Crystal, Space group, System, Method, Remark, Result, experimental value
amorphous In-Ga-Zn oxide (In:Ga:Zn = 1:2:1), -, "In atom (bonded to 6 O; 3.76 Å from the defect) at an O vacancy (charge 0; the missing O was bonded to 1 In, 2 Ga and 1 Zn; nearest metals Ga at 1.6 Å, In at 1.7 Å, Ga at 2.5 Å, Zn at 2.6 Å and In at 3.8 Å)", HSE06 on r2SCAN geometries, "such values missed their lab check, which had only other elements; a learned potential made the glass", ¹¹⁵In C_Q -418 MHz, -
TiF₃, Pm3̄m, -, RPBE//rev-vdW-DF2, not checked against measurements; open d shells are described poorly without a U, formation enthalpy -3.25 eV atom⁻¹, TiF3 (R-3c): formation enthalpy = -343.1 kcal/mol (298 K)
[11̄0] symmetric tilt boundary Σ11(113) in BCC iron, -, -, GGA-PBEsol, not checked against measurements, W_sep 4.64 J m⁻², -
the reaction acac* + H2O2* → Hacac* + OOH* on Rh(111), -, "Hacac: acetylacetone (enol), acac: acetylacetonate", harmonic transition-state theory on optB88-vdW//rev-vdW-DF2, "the same calculation in rev-vdW-DF2 missed its lab check on barriers; the path may rise further; only an estimate, as no saddle converged", "log10 of the site-normalized forward rate constant in s⁻¹ at unit coverages, 200 °C 13.0; log10 of the site-normalized forward rate constant in s⁻¹ at unit coverages, 300 °C 13.1; log10 of the site-normalized forward rate constant in s⁻¹ at unit coverages, 400 °C 13.0", -
α-cristobalite SiO₂(101) surface with 2.4 trimethylsiloxy groups/nm² and 2.4 OH/nm², -, "etch step (*O)Si(CH3)3 + HF(g) → (*O)SiF(CH3)2 + CH4(g) (HF replacing CH3), 1.63 nm² cell", transition-state theory on ωB97M-V//r2SCAN+rVV10, r2SCAN+rVV10 missed its lab check on barriers, "log10 r (r in s⁻¹ per free site) from the gas phase at 1 Torr, 25 °C -20.3; log10 r (r in s⁻¹ per free site) from the gas phase at 1 Torr, 250 °C -10.6; log10 r (r in s⁻¹ per free site) from the gas phase at 1 Torr, 600 °C -5.3; log10 of the first-order rate constant in s⁻¹ for reaction of the adsorbed reactant at 25 °C -16.0; log10 of the first-order rate constant in s⁻¹ for reaction of the adsorbed reactant at 250 °C -4.1; log10 of the first-order rate constant in s⁻¹ for reaction of the adsorbed reactant at 600 °C 2.2", -
polar Pca2₁ phase of ZrO₂ with 12.5 cat.% La and 12.5 cat.% Nb, -, "stress-free, one quasi-random Zr24La4Nb4O64 cell, single domain, axis 1 the long one and 3 along the polarization as counted from fluorite", GGA-PBEsol, not checked against measurements; the polar phase is strongly distorted, piezoelectric tensor element e33 -2.93 C/m2; piezoelectric tensor element e31 -2.36 C/m2; piezoelectric tensor element e32 -2.37 C/m2; piezoelectric tensor element e15 -0.45 C/m2; piezoelectric tensor element e24 0.73 C/m2, -
N-decorated Σ3 (111)[11̄0] STGB of BCC Mo, -, "interstitial, 1.45 solute atoms per nm²", r2SCAN + Landauer transport, this method missed its lab check on pure metals' clean boundaries; may not be converged, solute-induced increase in specific grain boundary resistance 0.048 fΩ m²; RA 0.832 fΩ m²; mean probability of electron backscattering at the interface 50.2 %; Landauer–Büttiker conductance per unit area 0.6032 ×10¹⁵ S/m², -
amorphous In-Ga oxide (In:Ga = 1:2), -, "In atom (neighbours O at 2.03, 2.07, 2.09 and 2.13 Å; nearest metal Ga at 3.00 Å; 2.09 Å from the defect) at an O vacancy (charge +1; the missing O was bonded to 2 In and 2 Ga; nearest metals Ga at 1.8 Å, In at 2.1 Å, In at 2.2 Å, Ga at 2.5 Å and Ga at 3.8 Å)", r²SCAN, a learned potential made the glass; this form is never the stable one in HSE06, s-channel spin population in the atom's projector augmented-wave sphere 0.010 electrons; p spin population ρp inside the atom's PAW sphere 0.010 electrons; local d spin magnetization in the PAW sphere 0.009 electrons, -
gas-phase dissociation Ge(OH)(OtBu)⁺ → Ge(OH)⁺ + OtBu, -, -, ωB97M-V//ωB97X-D3(BJ), not checked against measurements, fragmentation energy at 0 K 1.76 eV, -
Si(100)-2×1 with each dimer capped by one NH₂ and one H and all NH₂ aligned along one side of the row, -, "etch step (*Si)2(*SiH)Si(NH2) + HF(g) → (*Si)2(*SiH)SiF + NH3(g) (HF replacing NH2), 1.18 nm² cell", transition-state theory on HSE06-D3(BJ)//r2SCAN+rVV10 with a ωB97M-V cluster correction, r2SCAN+rVV10 missed its lab check on barriers, log₁₀ of the barrier-crossing rate (s⁻¹ per free site) from the gas phase at 250 °C and 1 Torr 4.0; log₁₀ of the barrier-crossing rate (s⁻¹ per free site) from the gas phase at 600 °C and 1 Torr 3.2; base-10 logarithm of the first-order rate constant in s⁻¹ for reaction of the adsorbed reactant at 25 °C 5.1; base-10 logarithm of the first-order rate constant in s⁻¹ for reaction of the adsorbed reactant at 250 °C 8.2; base-10 logarithm of the first-order rate constant in s⁻¹ for reaction of the adsorbed reactant at 600 °C 9.9, -
the sixth intermediate in the aqueous cleavage of the Si-N bond of Si(NH2)2F-NHSiH3 (a cluster model of silicon nitride) by water (helped by HF), -, "3 further explicit waters, etchant at 1 mol/L, associative path; at this point: adduct", ωB97M-V/SMD//B3LYP-D4, -, Si-N WBO (bond to leaving group) 0.45; IAO atomic charge at the Si centre 1.82 e; net atomic charge of the leaving N from IAO population analysis -0.94 e, -
gas-phase reaction WCl3(NH2)3 → WCl3(NH2)2 + NH2, -, -, PBE0-D3(BJ), not checked against measurements, "bond dissociation enthalpy (BDE) at 298 K 207.3 kJ/mol; reaction entropy change at 298 K, 1 bar 175 J/(mol K)", -
aqueous cleavage of the Si-N bond of Si(NH2)2F-NHSiH3 (a cluster model of silicon nitride) by HO2⁻ (keeping its O-O bond), -, "3 further explicit waters, etchant at 1 mol/L, associative path", ωB97M-V/C-PCM//B3LYP-D4, "this method missed its lab check; in ωB97M-V/SMD it lies below a neighboring minimum, so is no barrier from that side", "relative free energy of the second transition structure (H transfer) at 25 °C, with the sum of the isolated reactants set to zero 28.7 kJ/mol", -
gas-phase reaction AlMe2Cl(SMe2) → AlMe2Cl + Me2S, -, -, a collision-limit estimate on ωB97M(2)//PBE0-D3(BJ), not checked against measurements, upper bound on log10(k∞/s⁻¹) at 200 °C 9.0; upper bound on log10(k∞/s⁻¹) at 300 °C 10.7; upper bound on log10(k∞/s⁻¹) at 400 °C 11.8, -
inward diffusion of O at the Al-terminated RuAl(100) surface, -, "1.4 O atoms/nm², from its most stable site up to 2.15 Å deep to that 2.15 to 4.3 Å deep", r2SCAN+rVV10 + harmonic transition-state theory on rescaled rev-vdW-DF2 geometries and vibrations, not checked against measurements, base-10 logarithm of the rate constant in s⁻¹ at 200 °C -0.3; base-10 logarithm of the rate constant in s⁻¹ at 300 °C 2.0; base-10 logarithm of the rate constant in s⁻¹ at 400 °C 3.6, -
MoOI* → MoO* + I* on the Si-terminated Mo₃Si(110) surface, -, -, rev-vdW-DF2, this method puts whole depositions too far uphill, reaction energy at infinite separation of the adsorbed species 0.58 eV, -